[r2SCAN] HgMg₃Se₈Zn₄ (P3m1), -1% biaxial strain in the (0001) plane: strain energy per atom = 1.668 meV per atom, mean in-plane stress (negative in compression) = -1.048 GPa
[PBEsol+U] AgNiF4 (P21/c), spins 90° spiral: total magnetic moment per atom = 0.00 Bohr magnetons per atom